Calculated properties

With DFT (PBEsol), we obtain for stannite Cu2HgGeTe4 in I-42m an elastic constant C44 of 29.69 GPa, a Poisson's ratio (Hill average) of 0.327, a longitudinal speed of sound in a polycrystal of 3.490 km/s, a transverse speed of sound in a polycrystal of 1.768 km/s and an elastic Debye temperature of 194.3 K.
With PET-OMat-S (machine-learned potential), we obtain for SrLaNO in R3m, No. 160 an elastic constant C44 of 41.72 GPa, a Poisson's ratio (Hill average) of 0.284, a longitudinal speed of sound in a polycrystal of 5.300 km/s, a transverse speed of sound in a polycrystal of 2.911 km/s and an elastic Debye temperature of 366.1 K.
With PET-OMat-S (machine-learned potential), we obtain for ZrNbZn6 in P4/mmm an elastic constant C44 of 75.36 GPa, a Poisson's ratio (Hill average) of 0.273, a longitudinal speed of sound in a polycrystal of 4.820 km/s, a transverse speed of sound in a polycrystal of 2.693 km/s and an elastic Debye temperature of 353.5 K.
Calculations on ScIn₂Ga₂N₅ in R3m, No. 160 with MACE-MPA-0 (machine-learned potential) yield an elastic constant C44 of 25.79 GPa, a Poisson's ratio (Hill average) of 0.341, a longitudinal speed of sound in a polycrystal of 5.553 km/s, a transverse speed of sound in a polycrystal of 2.725 km/s and an elastic Debye temperature of 377.3 K.